First-principles data

crystal	case	method	remark	ΔBE(F 1s) vs. F bonded to Xe in XeF2(g) [eV]	F 1s core-level shift minus its initial-state part, relative to F bonded to Xe in gas-phase XeF2 [eV]
hydroxylated monoclinic HfO2(001), with 7.6 bridging OH per nm²	F atom (bonded to Xe) of intact adsorbed XeF2, coverage 0.95 per nm²	r²SCAN ΔSCF on r²SCAN+rVV10 geometries	not checked against measurements; at best metastable, as a reacted form is lower; less sure, as electrons probably drifted into a level that the hole pulls down	-1.07	-2.02